We ran dielectric-dependent range-separated hybrid r2SCAN on Cd on B's site beside a vacancy of N in free-standing monolayer h-BN (remark: the conduction band edge is a weakly bound state; such values missed their lab check) and found that its trap depth Ec − Et (0/+1) is 6.91 eV and its trap depth Ec − Et (-1/0) is 1.70 eV.
We ran HISS on an interstitial O2 molecule in 2:1:3 amorphous In-Ga-Zn oxide (ratio In:Ga:Zn) (at a void-side site where it stays a triplet O2 at charge 0, held by O–Zn bonds of 2.28 Å and 2.19 Å) (remark: a learned potential made the glass; not checked against measurements, and a related check on crystals missed; one site in one model) and found that its trap depth Ec − Et (-2/-1) is 0.94 eV.
We ran DFT (r2SCAN) on O interstitial in amorphous Ga-Zn-O (Ga:Zn = 1:2) (site that relaxes to a peroxide ion in charge state 0, with one O bonded to two Ga at 1.94 and 1.94 Å and the second O to two Zn at 2.05 and 2.06 Å) (remark: a learned potential made the glass; not checked against measurements, and a related check on crystals missed; a single hole may be bound too weakly; one site in one model; a lower form exists; includes a lasting rearrangement of the glass) and found that its trap depth Ec − Et (-2/-1) is 1.04 eV and its trap level Et − Ev (-2/-1) is 0.54 eV.
When interstitial O in amorphous Ga-Zn oxide (Ga:Zn = 2:1) (mean over sites) is calculated with DD-PBE0 (remark: a learned potential made the glass; not checked against measurements, and a related check on crystals missed), the trap depth Ec − Et (-2/0) is 2.19 eV and the trap level Et − Ev (-2/0) is 2.23 eV.
We ran hybrid DFT (HSE06) on O-site Cl in amorphous In-Ga mixed oxide ([In]:[Ga] = 1:5) (at the oxygen site whose three bonds to gallium measured 1.83, 1.95 and 1.95 Å before defect formation) (remark: a learned potential made the glass; not checked against measurements; one site in one model; one of its charges may have a lower form; includes a lasting rearrangement of the glass) and found that its trap depth Ec − Et (-1/+1) is -0.56 eV.
We ran HISS on the O-site Cl dopant in low-density a-InGaZnO4 (4.75 g/cc) (O site originally coordinated by Zn (2.06 Å) and two In (2.07 and 2.09 Å)) (remark: a learned potential made the glass; not checked against measurements; one site in one model; one of its charges may have a lower form; the ion has left its site, so it's more like an interstitial near a neutral vacancy; includes a lasting rearrangement of the glass) and found that its trap depth Ec − Et (-1/+1) is 0.41 eV.